cubic Cu1 Mo1 Zr2 in Fm-3m, cubic; r2SCAN; G-modulus 54.9 GPa; Young's modulus E 146 GPa; Poisson's ratio 0.33; calculated density 7.92 g/cc; bulk modulus −V(∂P/∂V) 143 GPa; universal anisotropy index A^U 0.10
monoclinic Ca1 O4 Zn3 in Cm, monoclinic; r2SCAN; G-modulus 26.3 GPa; Young's modulus E 73.5 GPa; Poisson's ratio 0.40; calculated density 4.78 g/cc; bulk modulus −V(∂P/∂V) 123 GPa; universal anisotropy index A^U 0.48
monoclinic Ba3 Cr1 Hf2 O9 in C2/m, monoclinic; r2SCAN+U; G-modulus 110 GPa; Young's modulus E 272 GPa; Poisson's ratio 0.23; calculated density 7.82 g/cc; bulk modulus −V(∂P/∂V) 170 GPa; universal anisotropy index A^U 0.01
Fe(SeO4)F in C2/c; r2SCAN+U; G-modulus 41.0 GPa; Young's modulus E 99.8 GPa; Poisson's ratio 0.22; calculated density 4.01 g/cc; bulk modulus −V(∂P/∂V) 47.3 GPa; universal anisotropy index A^U 1.8